Formula; Symmetry; System; Theory; Remark; Result
Ir1 Mn2 N1; P-6m2; (11-20) slab, 9.2-Å-thick slab; DFT-PBEsol; doubtful; WF 4.5 eV
Al2 B1 Fe6; P-62m; -; DFT (LDA); -; calculated VBM–CBM gap 0.0 eV
Co1 Fe2 Ni2 Pd1; -; (100)-oriented film, with a thickness of about 11 Å, orientation given in the ordered crystal's own axes; DFT-PBEsol; -; net magnetic moment μ 1.5 μB/atom
Ir1 Mg1 Sc2; P4/mmm; (110) slab, 8.8-Å-thick slab; r2SCAN+SOC; -; specific surface energy 1.2 J m-2
Ti2NbMn3; P4/mmm; -; DFT-r2SCAN; -; "unit-cell parameter a 3.000 Å; cell parameter along the c axis 8.953 Å; mass per unit volume 7.284 g/cc; avg. NN distance rNN 2.588 Å; Ti–neighbour distance averaged over the 14 closest atoms 2.761 Å"
ordered Ga0.6Al0.4P0.8Sb0.2; Imm2; (100) slab, 7.9-Å-thick slab; DFT-HSE06; -; calculated VBM–CBM gap 1.2 eV
Ca6 Se8 Zr1; I4/mmm; substitutional P on the Se site (6-fold site), substitution level 1/16; DFT-r2SCAN; -; "calculated largest eigenvalue gap in the neighborhood of the Fermi level 1.790 eV; calculated electronic gap between occupied and empty levels 0.000 eV"
zinc blende BePo; F-43m; neutral Po self-interstitial, Po-rich case, periodic cell with 32 atoms; DFT-HSE06; doubtful: it includes the strain energy of another functional's geometry; E_f 6.9 eV
ordered Ga0.8Al0.2As0.2Sb0.8; Imm2; -; DFT-PBEsol; -; calculated electronic gap between occupied and empty levels 0.195 eV
Cr1 Mn3 Te8; R-3m; -; rVV10; -; "C13 19.97 GPa; C33 45.03 GPa; C44 6.17 GPa; max. atomic spin moment ms 3.191 μB; isotropic Poisson ratio (VRH) 0.328"
Au4 Ti1; I4/m; -; DFT-PBEsol; -; bulk modulus 178 GPa
Cr2 Pd1 Te4; I41/amd; -; PBEsol+DMFT; -; "long-time d-shell moment in the paramagnet (maximum over sites) 3.179 μB; largest instantaneous d-electron local moment 3.429 μB"